DFT results

compound  symmetry  system  method  remark  result
YRhAu2  I4/mmm, No. 139  -  HSE06  -  N(E) within ~0.2 eV of E_F 0.232 states/eV per atom; average v_F 6.275 10⁵ m/s
LaAgMgAl4  P4/mmm, No. 123  -  PBEsol  -  N(E) within ~0.2 eV of E_F 0.383 states/eV per atom; Hill shear modulus 43.97 GPa; Hill-averaged Young's modulus 108.4 GPa; elastic constant C11 130.1 GPa; elastic constant C12 20.40 GPa; elastic constant C13 40.73 GPa
YTi2N3  I4/mmm  at 4.5 GPa  revTPSS  -  N(E) within ~0.2 eV of E_F 0.393 states/eV per atom
La4SnP  P4/mmm, No. 123  -  PBEsol  -  N(E) within ~0.2 eV of E_F 0.953 states/eV per atom; Hill shear modulus 10.49 GPa; Hill-averaged Young's modulus 29.58 GPa; elastic constant C11 64.78 GPa; elastic constant C12 50.98 GPa; elastic constant C13 45.53 GPa
Hf2InN  R3m, No. 160  -  r²SCAN-L  -  N(E) within ~0.2 eV of E_F 0.376 states/eV per atom; average v_F 4.762 10⁵ m/s
TiMoSi3C5  P3m1, No. 156  -  r2SCAN  -  N(E) within ~0.2 eV of E_F 0.299 states/eV per atom
TiRh4  I4/m, No. 87  -  LDA  -  N(E) within ~0.2 eV of E_F 0.772 states/eV per atom
TaAgNi2  I4/mmm, No. 139  -  rMS-RPBEl  -  N(E) within ~0.2 eV of E_F 0.873 states/eV per atom; average v_F 2.224 10⁵ m/s
Ca2GaAl  R3m, No. 160  with the lattice vectors of Ba2GaAl  HISS  -  N(E) within ~0.2 eV of E_F 0.274 states/eV per atom; average v_F 4.216 10⁵ m/s
Sn3Ge4C  P3m1, No. 156  +2% [0001] uniaxial strain  r2SCAN  doubtful  N(E) within ~0.2 eV of E_F 0.113 states/eV per atom
Pt2CuAl4  P4/mmm, No. 123  -  WC  -  N(E) within ~0.2 eV of E_F 0.293 states/eV per atom
NbRu2Zn  Fm-3m, No. 225  under 10 GPa  HISS  -  N(E) within ~0.2 eV of E_F 0.566 states/eV per atom; average v_F 4.932 10⁵ m/s
RbCd5  P6/mmm, No. 191  with the lattice vectors of RbAu5  LDA  -  N(E) within ~0.2 eV of E_F 0.438 states/eV per atom
IrIn2  Fm-3m  -  vdW-DF-C09  -  N(E) within ~0.2 eV of E_F 0.494 states/eV per atom; average v_F 8.277 10⁵ m/s
Mg4CuGa  I422, No. 97  biaxially strained by +3% in the (100) plane, cell otherwise fixed  r²SCAN+SOC  -  N(E) within ~0.2 eV of E_F 0.344 states/eV per atom; E(ε) − E(0) 11.66 meV atom⁻¹; direction-averaged in-plane stress σ_ip (positive for tension) 3.132 GPa
In3N2P  I-4m2, No. 119  -  r²SCAN+D3(BJ)  -  N(E) within ~0.2 eV of E_F 0.122 states/eV per atom
SnGe2Si2  Imm2, No. 44  -  LDA  -  N(E) within ~0.2 eV of E_F 0.032 states/eV per atom
Nb2Co  I4/mcm, No. 140  under biaxial strain of +3% in the (110) plane  r2SCAN  -  N(E) within ~0.2 eV of E_F 0.839 states/eV per atom; E(ε) − E(0) 17.45 meV atom⁻¹; direction-averaged in-plane stress σ_ip (positive for tension) 5.879 GPa
Hf2Si  P63/mmc  -  HSE06  -  N(E) within ~0.2 eV of E_F 0.249 states/eV per atom
Ga4AlN4Sb  R3m, No. 160  -  PBEsol  -  N(E) within ~0.2 eV of E_F 0.112 states/eV per atom
CaLaNi2Si4  Amm2  +1% biaxial strain in the (100) plane  PBEsol  -  N(E) within ~0.2 eV of E_F 0.424 states/eV per atom; E(ε) − E(0) 2.037 meV atom⁻¹; direction-averaged in-plane stress σ_ip (positive for tension) 1.916 GPa
SrRu2Ge2  I4/mmm, No. 139  -  rev-vdW-DF2  -  N(E) within ~0.2 eV of E_F 0.491 states/eV per atom
PtNiSi  P42/mmc  -  r2SCAN  -  N(E) within ~0.2 eV of E_F 0.345 states/eV per atom; directionally averaged bare plasma frequency 6.121 eV; free-carrier plasma energy in the ab plane 5.255 eV; Drude plasma energy ħω_p along the c axis 7.559 eV; product of resistivity and electron mean free path, averaged over directions 11.10 10⁻¹⁶ Ω m²; in-plane ρλ product 16.65 10⁻¹⁶ Ω m²
PbSi3CGe3  Pmm2, No. 25  -  PBEsol  -  N(E) within ~0.2 eV of E_F 0.025 states/eV per atom; Hill shear modulus 51.58 GPa; Hill-averaged Young's modulus 127.7 GPa; ν_H 0.237; polycrystalline longitudinal sound velocity 5.288 km/s; S-wave velocity of the polycrystalline material 3.103 km/s